Simulation summary

At the r2SCAN meta-GGA level, orthorhombic In2AgNi3Au2 (space group C222) shows a theoretical electronic band gap of 0.00 eV. At the WC level, monoclinic VNbIn2O8 (space group P2) shows a conduction-band effective mass of 2.22 m0. According to HSE06 hybrid DFT, PdInSn (space group F-43m) has a density of states within about 0.2 eV of the Fermi energy of 0.293 states/eV per atom, an average v_F of 12.23 10⁵ m/s, a shear modulus (VRH average) of 29.23 GPa, a Hill-averaged Young's modulus of 78.52 GPa, an elastic stiffness c11 of 119.3 GPa and an elastic stiffness c12 of 65.38 GPa. At the GGA-PBEsol level, MgZn5O6 (space group C222) shows a lowest ω_opt(Γ) (< 0 if imaginary) of 114.0 cm-1, a direction-averaged lattice contribution to the thermal conductivity at 300 K of 28.75 W m⁻¹ K⁻¹ and a mean κ_lat of the monoisotopic crystal at T = 300 K of 30.99 W m⁻¹ K⁻¹. According to MACE-MPA-0 (machine-learned potential), Cu2PbGe3As6 (space group P1) has a bulk modulus B of 54 GPa. According to SCAN, Cd2AlBiO6 (space group R3) has a theoretical E_g^dir of 1.053 eV. At the HSE06 hybrid DFT level, orthorhombic SbNbO4 (space group Cmc2_1) (+1.6% biaxial strain in the (001) plane) shows a theoretical E_g^dir of 3.610 eV, an E_strained − E_unstrained of 4.928 meV/atom and a direction-averaged in-plane stress σ_ip (positive for tension) of 3.457 GPa. Experimentally, unstrained SbNbO4 (Pna21) has a band gap of 3.1 eV (powder). At the DFT-LDA level, Mg3YZn4 (space group P4/mmm) shows a density of states within about 0.2 eV of the Fermi energy of 0.433 states/eV per atom.